Compound & Symmetry & Case & Method & Remark & Result & observed \\
\hline
SnPdAg$_2$(100) surface & Pmn2$_1$, No. 31 & 4.7 Å thick film & DFT (PBEsol) & - & work function Φ 4.43 eV & - \\
HfZrO4 & P21/m & - & LAK & - & calculated energy band gap 4.90 eV & - \\
GaCd$_2$CuS$_4$ & I$\bar{4}$2m, No. 121 & Mg$_{Cu}$, 1/5 substitution & r2SCAN meta-GGA & - & lattice parameter along the a axis 5.597 angstrom; c 11.39 angstrom; average bond length at the dopant site (4 nearest neighbors) 2.471 angstrom; change in average atomic volume 2.276 % & - \\
TiTa$_2$C$_3$ & Immm, No. 71 & neutral Ti$_{Ta}$, 30 atoms/cell & vdW-DF & - & DOS near E$_F$ (about ±0.4 eV) 0.308 states/eV per atom & - \\
bcc molybdenum & - & neutral V$_{Mo}$, 32 atoms/cell & r2SCAN meta-GGA & - & mean outward displacement of first-shell atoms from the defect site -0.010 angstrom; maximum displacement of a host atom from its unrelaxed position 0.031 angstrom & - \\
Hg$_3$CdZn$_2$Te$_6$ & Cm, No. 8 & - & DFT (PBEsol) & doubtful: the gap is so narrow that the bands may be crossed or inverted & calculated minimum direct band gap 0.021 eV & - \\
GeSiCSn & P6$_3$mc, No. 186 & Al$_{Ge}$, 1/8 substitution & vdW-DF-cx & doubtful: it includes the strain energy of another functional's geometry & substitution energy 0.63 eV & - \\
CuPt-ordered Ga$_{0.5}$Al$_{0.5}$As(11$\bar{2}$0) surface & R3m, No. 160 & 16.0 Å thick film & DFT (PBE) & - & E$_{vac}$ − E$_{VBM}$ 5.04 eV & - \\
GePb2SiC3Sn & P1 & - & DFT (PBEsol) & - & volume 17.8 Å^3/atom & - \\
BiIn2SbTe6 & Cm & - & PBE+D3(BJ) & - & lattice parameter along the a axis 19.85 angstrom; b-axis lattice constant 4.319 angstrom; c 7.399 angstrom; theoretical density 7.003 g/cm^3; nearest-neighbor distance averaged over all atoms 2.983 angstrom; lattice parameter β (conventional cell) 97.53 deg & - \\
InGaS2 & R3m & sheet, 3 layers & PBE+D3(BJ) & - & cleaving energy 0.31 J/m^2 & - \\
TiNbN$_2$(10$\bar{1}$0) surface & P$\bar{3}$m1, No. 164 & 5.0 Å thick film & r2SCAN meta-GGA & - & DOS near E$_F$ (about ±0.2 eV) 0.601 states/eV per atom & - \\
clinopyroxene MgGeO3 & C2/c & (001) surface, 10.2 Å film & DFT-LDA & - & E$_{vac}$ − E$_{VBM}$ 6.65 eV & - \\
ZnSiSb$_2$ & R3m, No. 160 & neutral F$_{i}$, 28 atoms/cell & DFT (PBE) & - & maximum displacement of a host atom from its unrelaxed position 1.256 angstrom & - \\
boehmite (HAlO$_2$) & Cmc2$_1$, No. 36 & free-standing 2D crystal, 1 monolayer & MACE-MPA-0+D3(BJ) (machine-learned potential) & - & E$_f$ -2.44 eV/atom & - \\
Ga3AlAs3Sb & P3m1 & (11-20) surface, 4.1 Å film & DFT (PBE) & - & electron affinity 3.71 eV & - \\
FeMnV$_2$(110) surface & P4/mmm, No. 123 & 8.0 Å thick film & DFT (PBEsol) & doubtful & nearest-neighbor distance averaged over all atoms 2.366 angstrom; height difference between the highest and lowest nuclei in the film 6.092 angstrom; minimum atomic pair distance r$_{min}$ 2.273 angstrom & - \\
Al$_3$As$_2$PO$_{12}$ & C2, No. 5 & - & DFT (PBEsol) & - & E$_f$ -2.20 eV/atom & - \\
2H-gallium(II) sulfide & - & - & r2SCAN+D3(BJ) & - & E$_f$ -0.84 eV/atom & formation enthalpy -209.2 kJ/mol, or -1.084 eV/atom (hexagonal, 298 K) \\
W2Ta2SeSTe6 & Pm & - & r2SCAN meta-GGA & - & calculated energy band gap 0.00 eV & - \\
hafnia & Pbca, No. 61 & - & MACE-MPA-0 (machine-learned potential) & - & E$_f$ -3.73 eV/atom & HfO2 (phase not stated): formation enthalpy -1145 kJ/mol, or -3.956 eV/atom (298 K) \\
PbSnTe$_2$ & P4/mmm, No. 123 & - & DFT (PBE) & - & volume 34.2 Å^3/atom & - \\
SrBa$_2$O$_3$ & P$\bar{3}$m1, No. 164 & La$_{Ba}$, x_La = 25% & DFT (PBE) & doubtful & total spin magnetic moment of the cell 0.204 μB; max. atomic spin moment m$_s$ 0.036 μB & - \\
CuCo$_2$(100) surface & I4/mmm, No. 139 & 3.8 Å thick film & DFT (PBE) & - & work function Φ 4.26 eV & - \\
ordered ZnS$_{0.5}$Se$_{0.5}$(11$\bar{2}$0) surface & P3m1, No. 156 & 3.9 Å thick film & HSE06@PBE & - & electron affinity 3.02 eV & - \\
PtPdSTe & Pmm2, No. 25 & - & DFT (PBEsol) & - & lattice parameter along the a axis 3.694 angstrom; b-axis lattice constant 3.703 angstrom; c 6.447 angstrom & - \\
ordered PbTe$_{0.5}$S$_{0.5}$(11$\bar{2}$0) surface & R$\bar{3}$m, No. 166 & 6.7 Å thick film & DFT (PBE) & - & surface energy 0.46 J/m^2 & - \\
Ga5AlN4P2 & P3m1 & neutral Ga vacancy (site 2 of 5), 36-atom cell, from the pure elements & DFT (PBE) & - & formation enthalpy 3.28 eV & - \\
B$_3$PSb$_2$ & P3m1, No. 156 & neutral P$_{B}$ (next to 3 P and 1 Sb), in-plane biaxial strain of +1%, (0001) orientation (pseudocubic {111}), 54-atom simulation cell & DFT (PBEsol) & - & mean outward displacement of first-shell atoms from the defect site 0.272 angstrom; maximum displacement of a host atom from its unrelaxed position 0.347 angstrom & - \\
YSc2InN4 & I-4m2 & neutral Y-on-Sc antisite (site 1 of 2), 32-atom cell & HSE06 hybrid DFT & - & calculated width of the largest electronic gap close to E$_F$ 1.740 eV; calculated occupied-unoccupied gap 1.740 eV & - \\
alpha-PbF2 & Pnma & - & HSE06@PBE & - & calculated minimum direct band gap 5.770 eV & PbF2 (CaF2 type, Fm-3m): band gap 5.0 eV (approximate) \\
baddeleyite-type TaNO(001) surface & - & 10.1 Å thick film & DFT-LDA & - & electron affinity 5.49 eV & - \\